crystal	symmetry	method	remark	formation energy [eV per atom]
ZrTiNb2N4	Pmm2	vdW-DF3-opt1	doubtful: it includes the strain energy of another functional's geometry	-1.66
lithium silver telluride LiAgTe	P-6m2, no. 187	hybrid DFT (HSE06)	-	-0.49
intermetallic WMoPtAl	F-43m, no. 216	hybrid DFT (HSE06)	-	-0.20
AgRhPdZn	F-43m	hybrid DFT (HSE06)	-	-0.18